HSE06 hybrid DFT predicts that O on C's site next to interstitial H in 4H-SiC in P63mc (in its lowest form at each charge) (remark: the pair may not be bound; not checked against measurements) has an ε(3+/+) − E_v of 0.39 eV, a shift per unit pressure of the (+3/+1) defect level measured from the valence band edge, E_T − E_V of 7 meV/GPa and a linear pressure coefficient of E_CBM − ε(+3/+1) of -5 meV/GPa.

dielectric-dependent range-separated hybrid r2SCAN gives Cu adatom on a freestanding 2H-MoTe₂ monolayer (remark: the defect holds the carrier little better than the perfect sheet does; the same atoms are lower as another defect; such values missed their lab check) an ε(0/-) − E_v of 1.72 eV, an E_c − ε(0/-) of 0.18 eV and a defect level ε(0/-1) with respect to the vacuum level of -3.68 eV.

G0W0@r2SCAN + r2SCAN relaxation energies predicts that C at the Y position in cubic Y₂O₃ (substitutional on Wyckoff letter d (multiplicity 24), surrounded by 6 oxygen atoms averaging 2.28 Å away) (remark: the carriers may be the host's own; a charge may not be stable; the host's gap may be too narrow; not converged with the cell's size; not checked against measurements) has an ε(2-/3-) − E_v of 5.45 eV.

r2SCAN+rVV10 + spin-orbit coupling predicts that Ag adatom on a freestanding 1T-phase SnS₂ monolayer (remark: a carrier spreads over the cell; such values missed their lab check) has an ε(0/-) − E_v of 2.19 eV, an E_c − ε(0/-) of -0.23 eV and a defect level ε(0/-1) with respect to the vacuum level of -4.92 eV.

r2SCAN with HSE06 band edges predicts that Sb at the Al position in corundum (Al₂O₃) (remark: a charge may not be stable; an unsure finite-size correction; the host's gap may be too narrow) has an ε(2-/4-) − E_v of 8.00 eV and an E_c − ε(2-/4-) of 0.11 eV.

HISS gives interstitial Pt in wurtzite GaN in P6₃mc (spin magnetic moments of 0 and 1 μB in charge states +4 and +3, respectively) (remark: one charge is never the lowest (negative U); this method missed its lab check) an ε(4+/3+) − E_v of 0.49 eV and an E_c − ε(4+/3+) of 3.57 eV.

HSE06 hybrid DFT predicts that interstitial W in zinc-blende SiGe in F4̄3m (ordered alloy, total magnetic moment 1 μB for q = +1 and 0 μB for q = 0) has an ε(+/0) − E_v of 0.30 eV and an E_c − ε(+/0) of 0.79 eV.

DD-r2SCAN gives interstitial Hf in baddeleyite-type HfO₂ (spin magnetic moments of 0 and 1 μB in charge states 0 and -1, respectively) an ε(0/-) − E_v of 5.69 eV and an E_c − ε(0/-) of 0.89 eV.

r2SCAN meta-GGA predicts that Cr at the La position in A-type La₂O₃ (most stable configuration of each charge state) (remark: not checked against measurements) has an ε(0/-) − E_v of 2.52 eV, a shift per unit pressure of the (0/-1) defect level measured from the valence band edge, E_T − E_V of 3 meV/GPa and a linear pressure coefficient of E_CBM − ε(0/-1) of -1 meV/GPa.

HSE06 hybrid DFT gives N on O's site in amorphous InGaZnO4 (at an O site originally bonded to Ga at 1.82 Å, In at 2.10 Å, In at 2.11 Å) (remark: a learned potential made the glass; not checked against measurements, and a related check on crystals missed; one site in one model) an ε(+/-) − E_v of 1.60 eV.

r2SCAN meta-GGA predicts that C at the O position next to N at the O position in β-Ga₂O₃ in C2/m (most stable configuration of each charge state) (remark: its two charges lie on unlike sites or axes; not checked against measurements) has an ε(+/-) − E_v of 1.84 eV, a shift per unit pressure of the (+1/-1) defect level measured from the valence band edge, E_T − E_V of 0 meV/GPa and a linear pressure coefficient of E_CBM − ε(+1/-1) of 45 meV/GPa.

DD-r2SCAN predicts that Sn at the Si position in β-Si₃N₄ in P6₃/m (spin magnetic moments of 0 and 1 μB in charge states 0 and -1, respectively) (remark: one charge is never the lowest (negative U)) has an ε(0/-) − E_v of 5.80 eV and an E_c − ε(0/-) of 1.15 eV.

r2SCAN meta-GGA predicts that Re at the Zr position in monoclinic ZrO₂ in P2₁/c (spin magnetic moments of 3 and 2 μB in charge states 0 and -1, respectively) (remark: this method missed its lab check) has an ε(0/-) − E_v of 3.89 eV and an E_c − ε(0/-) of 0.27 eV.

DD-RSH-CAM predicts that Si at the O position in HfZrO₄ in Cmmm (4g site, 1 × Hf + 2 × Zr at avg. 2.10 Å) (remark: an unsure finite-size correction) has an ε(6+/4+) − E_v of 3.74 eV and an E_c − ε(6+/4+) of 2.71 eV.

G0W0@r2SCAN + r2SCAN relaxation energies gives Ta at the Al position in zinc-blende AlAs in F4̄3m (remark: spin-orbit coupling matters here, and is left out; less sure for a partly filled d or f shell; not converged with the cell's size; not checked against measurements) an ε(2+/+) − E_v of 0.72 eV.

r2SCAN+rVV10 with HSE06 band edges predicts that Ni on Mo's site in 2H-MoS2 in P63/mmc (remark: less sure for a partly filled d or f shell; a lower state may be missing; this method missed its lab check) has an ε(0/-) − E_v of 0.61 eV and an E_c − ε(0/-) of 0.87 eV.